First-principles data

At the r²SCAN level, Zn4TlP3 (P4/mmm) shows a density of 5.83 g/cm³ and a cohesive energy of 2.45 eV/atom.

According to r2SCAN+rVV10, TiNiSi-type LaPtSn (Pnma) has a density of 10.51 g/cm³, an energy above competing phases of 16 meV/atom, a cohesive energy of 5.76 eV/atom and a states at Fermi level of 0.67 per eV per atom.